crystal  case  method  remark  electron-impact TICS at 100 eV [Å²]  electron-impact TICS at 200 eV [Å²]  electron-impact TICS at 500 eV [Å²]  electron-impact TICS at 1000 eV [Å²]
gaseous Ca(O2CH)2  name: bis(formato)calcium  binary-encounter-Bethe (BEB) theory on Hartree-Fock orbitals with an ωB97M-V threshold  not checked against measurements  11.2  9.54  5.94  3.69
gaseous Mg(CF3)2  name: bis(trifluoromethyl)magnesium  binary-encounter-Bethe (BEB) theory on Hartree-Fock orbitals with an ωB97M-V threshold  not checked against measurements  10.6  9.77  6.50  4.15
gaseous BH2(NH2)  name: aminoborane  binary-encounter-Bethe (BEB) theory on Hartree-Fock orbitals with an ωB97M-V threshold  not checked against measurements  4.93  3.91  2.29  1.39
gaseous BF3(py)  name: trifluoro(pyridine)boron  binary-encounter-Bethe (BEB) theory on Hartree-Fock orbitals with an ωB97M-V threshold  not checked against measurements  14.5  12.6  7.90  4.94
gaseous GeH3(CF3)  name: (trifluoromethyl)germane  binary-encounter-Bethe (BEB) theory on Hartree-Fock orbitals with an ωB97M-V threshold  not checked against measurements  8.07  6.98  4.42  2.77
gaseous BHEt2  name: diethylborane  binary-encounter-Bethe (BEB) theory on Hartree-Fock orbitals with an ωB97M-V threshold  not checked against measurements  13.0  10.2  5.93  3.58
gaseous Hf(OH)4  name: tetrahydroxohafnium  binary-encounter-Bethe (BEB) theory on Hartree-Fock orbitals with an ωB97M-V threshold  not checked against measurements; Hartree-Fock's electronic state may differ from DFT's  11.1  9.50  5.94  3.69
gaseous NiCl2  name: nickel dichloride  binary-encounter-Bethe (BEB) theory on Hartree-Fock orbitals with an ωB97M-V threshold  not checked against measurements; Hartree-Fock's electronic state may differ from DFT's  8.59  6.99  4.29  2.68
gaseous SnCl3(OCH2CF3)  name: trichloro(2,2,2-trifluoroethoxo)tin  binary-encounter-Bethe (BEB) theory on Hartree-Fock orbitals with an ωB97M-V threshold  not checked against measurements  18.7  15.6  9.51  5.87
gaseous HfCl4(C2H4)  name: tetrachloro(ethylene)hafnium  binary-encounter-Bethe (BEB) theory on Hartree-Fock orbitals with an ωB97M-V threshold  not checked against measurements; Hartree-Fock's electronic state may differ from DFT's  19.5  15.3  8.88  5.35
gaseous C2H3F  name: fluoroethylene  binary-encounter-Bethe (BEB) theory on Hartree-Fock orbitals with an ωB97M-V threshold  not checked against measurements  5.33  4.51  2.79  1.73
gaseous InEtCl2  name: dichloro(ethyl)indium  binary-encounter-Bethe (BEB) theory on Hartree-Fock orbitals with an ωB97M-V threshold  not checked against measurements  14.7  11.8  7.00  4.28